formula & space group & system & theory & remark & result \\
\hline
Gd2CN2O2 & P-3m1 & +1.5% biaxial strain in the (0001) plane & DFT-PBEsol & - & cell volume per atom 14 A^3/atom \\
ideal beta-cristobalite SiO2 & - & - & DFT-PBEsol & doubtful & directionally averaged hole effective mass (harmonic mean) 1.544 m_0 \\
lanthanum tin oxide La2SnO2 & I4/mmm & - & hybrid DFT (HSE06) & - & calculated electronic band gap 0.0 eV \\
Mo6Ni7 intermetallic & R-3m & +2% uniaxial strain along [1-100] & DFT-PBEsol & - & cell volume per atom 13 A^3/atom \\
calcium lead tin telluride CaPbSn2Te4 & Imma & Imma order with 46% unlike pairs & DFT-PBEsol & - & formation energy per atom -0.6 eV per atom \\
La6Sn3O2 & I4/mmm & +1.6% biaxial strain in the (001) plane & BEEF-vdW & - & density of states within about 0.4 eV of the Fermi energy 0.648 states/eV per atom; strain energy 4.973 meV/atom; average in-plane normal stress (+ tensile, − compressive) 1.643 GPa \\
Pb2ZnO2Cl2 & C2/m & - & DFT (LDA) & - & m_e* 0.42 m_0 \\
Ba2Sr4N3H3 & C2/m & +1% biaxial strain in the (010) plane & vdW-DF2 & doubtful & directionally averaged hole effective mass (harmonic mean) 3.309 m_0 \\
titanium tantalum vanadium carbide Ti2TaV3C4 & P-3m1 & at 8 GPa & AM05 & - & density of states within about 0.2 eV of the Fermi energy 0.580 states/eV per atom; DOS spin polarization near E_F 6.39 %; highest spin magnetic moment among all atomic sites 0.562 μB \\
Na2SeO4 & Cmcm & +0.75% uniaxial strain along [010] & DFT (LDA) & - & m_e* 0.52 m_0 \\
HfTi2S6 & C2/m & on the lattice of HfZr2S6 & r2SCAN+D3(BJ) & - & avg. NN distance r_NN 2.467 angstrom; avg. NN distance at the Ti site (6 neighbors) 2.476 angstrom \\
Na2SiSe3 & Cmc21 & - & SCAN & doubtful: the cell isn't fully relaxed & formation energy per atom -1.0 eV per atom \\